Simulation summary

With r2SCAN+rVV10, we obtain for the reaction O-H* + SiH2I2 → O-SiHI2* + H2 at a full inhibitor layer of (dimethylamino)trimethylsilane (bound by SiMe3(NMe2) + H* → SiC3H9* + C2H7N; 2.8 per nm²), less one molecule per cell, on amorphous SiO₂ surface with an OH density of 4.1 nm⁻² (1.45 nm² surface unit cell) (remark: not checked against measurements; one patch of a glass that a learned potential made; the slab has a lower form) a reaction energy with the products still adsorbed, referenced to the separated reactants of -0.78 eV and an energy of the separated products relative to the separated reactants of -0.72 eV.

With transition-state theory on optB88-vdW//r2SCAN+rVV10, we obtain for (tert-butyl)(dimethylamino)dimethylsilane adsorbed on bare W(110) (1.13 nm² cell) (remark: not checked against measurements) an Ea(molecular desorption, 250 °C) in the Arrhenius rate law of 0.94 eV, a log10 of the rate constant for non-dissociative desorption in s⁻¹ at 150 °C of 8.7, a log10 of the rate constant for non-dissociative desorption in s⁻¹ at 250 °C of 10.9 and a log10 of the rate constant for non-dissociative desorption in s⁻¹ at 350 °C of 12.3.

With r2SCAN+rVV10, we obtain for (cyclopentadienyl)tris(dimethylamido)zirconium adsorbed on a full inhibitor layer of aniline (bound by aniline → C6H6N* + ½ H2; 4.5 per nm²), less one molecule per cell, on bare TiN(100) (1.78 nm² cell) (remark: not checked against measurements) a non-dissociative adsorption energy (negative if bound) of -0.78 eV.

Calculations on the reaction [C3H4F3S]* + HfCl4 → Cl* + [C3H4F3S]HfCl3 at a full inhibitor layer of CF3C2H4SH (bound by CF3C2H4SH + OH* → C3H4SF3* + H2O; 3.3 per nm²), less one molecule per cell, on amorphous HfO2 with 6.7 OH per nm² (1.19 nm² cell) with r2SCAN+rVV10 (remark: not checked against measurements; one patch of a glass that a learned potential made) yield an energy of the separated products relative to the separated reactants of 0.66 eV.